crystal	symmetry	system	theory	result	experimental value
Zr2Ag3Ge	Pmm2	-	DFT-LDA	electronic density of states near the Fermi level (within about 0.2 eV) 0.383 states/eV per atom	-
Zr2PdCu3In2	P-4m2	-	HSE06 hybrid DFT	electronic density of states near the Fermi level (within about 0.2 eV) 0.198 states/eV per atom	-
GaFe₃	Immm	+2% uniaxial deformation along [010]	PBEsol+SOC	electronic density of states near the Fermi level (within about 0.2 eV) 0.672 states/eV per atom; maximum atom-resolved spin moment 2.355 Bohr magnetons; highest atom-resolved orbital moment m_L in absolute value 0.071 Bohr magnetons	unstrained GaFe3 (Fm-3m): ordered moment = 2.18 μB (for Fe, 298 K, site D)
Ru₃W₅	P4/mmm	-	r2SCAN meta-GGA	electronic density of states near the Fermi level (within about 0.2 eV) 1.242 states/eV per atom	-